First-principles data

r²SCAN predicts that hexagonal Bi2ZnZr6 in P-62m, no. 189 has a formation energy from the elements of -0.4 eV/atom. r²SCAN predicts that a chemically disordered alloy of Ba4Nb1.25Ta0.75O9 in P6_3/m, no. 176 has a formation energy from the elements of -3.2 eV/atom. r²SCAN+rVV10 predicts that a chemically disordered alloy of Cd0.244Ge0.756Te in R3m, no. 160 has a formation energy from the elements of -0.1 eV/atom. r²SCAN predicts that LiCuCO3 in P21/c has a formation energy from the elements of -1.5 eV/atom. r²SCAN+rVV10 gives hexagonal At2HLa in P6_3/mmc, no. 194 a formation energy from the elements of -1.3 eV/atom. r²SCAN+rVV10 predicts that a chemically disordered alloy of ZrSe2.25Te0.75 in P2_1/m, no. 11 has a formation energy from the elements of -1.1 eV/atom. r²SCAN gives a random alloy of Y0.762Mg0.238NiSb in F-43m a formation energy from the elements of -0.8 eV/atom. In the lab, LaTe (Fm-3m) shows a formation enthalpy of -279.2 kJ/mol (298 K, Knudsen effusion mass spectrometry). r²SCAN+rVV10 predicts that rock-salt lanthanum monotelluride in Fm-3m, no. 225 has a formation energy from the elements of -1.8 eV/atom. r²SCAN gives a chemically disordered alloy of NbCr0.25Ni0.75P in Pnma, no. 62 a formation energy from the elements of -0.9 eV/atom. r²SCAN gives YRuO3 in Pnma a formation energy from the elements of -2.4 eV/atom. r²SCAN predicts that antifluorite dimagnesium carbide has a formation energy from the elements of 0.2 eV/atom. r²SCAN predicts that a chemically disordered alloy of Ba5Nb2Ta2O15 in P-3m1, no. 164 has a formation energy from the elements of -3.3 eV/atom. r²SCAN predicts that a chemically disordered alloy of Zn0.062Mg0.938O in Fm-3m, no. 225 has a formation energy from the elements of -2.9 eV/atom. r²SCAN predicts that a chemically disordered alloy of Nb0.5Ta0.5Si2 in P6_222, no. 180 has a formation energy from the elements of -0.5 eV/atom. In experiments on GaAs (F-43m), the formation enthalpy is -17 kcal/mol (298 K). r²SCAN predicts that wurtzite GaAs in P63mc has a formation energy from the elements of -0.4 eV/atom. r²SCAN predicts that a chemically disordered alloy of MoNiB in I4/mcm, no. 140 has a formation energy from the elements of -0.2 eV/atom. r²SCAN gives a random alloy of V1.5Fe1.5Se4 in C2/m a formation energy from the elements of -0.7 eV/atom. r²SCAN predicts that V6Ga2C in I4/mmm has a formation energy from the elements of -0.3 eV/atom. r²SCAN predicts that a chemically disordered alloy of Gd0.375Lu0.625TaO4 in P2/c, no. 13 has a formation energy from the elements of -3.5 eV/atom. r²SCAN predicts that a chemically disordered alloy of Mo0.5Ta0.5 in Im-3m, no. 229 has a formation energy from the elements of -0.1 eV/atom. r²SCAN+rVV10 gives triclinic Hg2NpO4 in P-1, no. 2 a formation energy from the elements of -1.8 eV/atom. r²SCAN+rVV10 gives trigonal BiSb2Te3 in P-3m1, no. 164 a formation energy from the elements of -0.2 eV/atom. In the lab, NbO (Pm-3m) shows a formation enthalpy of -406 kJ/mol, or -2.1 eV/atom (defect NaCl type). r²SCAN gives NbO in Pm-3m a formation energy from the elements of -2.2 eV/atom. r²SCAN+rVV10 predicts that a chemically disordered alloy of Sn0.256Mo0.744S2 in R3m, no. 160 (remark: The semilocal gap was 0.12 eV narrower at other k-points than at the end members' valleys, so the gap is too wide by about that) has a formation energy from the elements of -0.7 eV/atom. r²SCAN predicts that a chemically disordered alloy of YAu0.267Mg0.733 in Pm-3m, no. 221 has a formation energy from the elements of -0.3 eV/atom. r²SCAN predicts that monoclinic Ag3VO4 (silver orthovanadate) in C2/c, no. 15 has a formation energy from the elements of -1.3 eV/atom. r²SCAN+rVV10 predicts that a chemically disordered alloy of Mn0.133Ga0.867Sb in F-43m, no. 216 has a formation energy from the elements of -0.2 eV/atom. r²SCAN predicts that palmierite-type Ba3Nb2O8 in R-3m has a formation energy from the elements of -3.2 eV/atom. r²SCAN+rVV10 predicts that C22H24O16Sm2 in P-1 has a formation energy from the elements of -0.8 eV/atom. r²SCAN predicts that a chemically disordered alloy of V0.75Sc0.25Ni2Sn in Fm-3m, no. 225 has a formation energy from the elements of -0.2 eV/atom. r²SCAN+rVV10 gives triclinic F5Hg2Sb in P1, no. 1 a formation energy from the elements of -1.9 eV/atom. In experiments on AlAs (F-43m), the formation enthalpy is -116.3 kJ/mol, or -0.6027 eV/atom (zincblende, 300 K). r²SCAN predicts that AlAs (aluminum arsenide) has a formation energy from the elements of -0.6 eV/atom.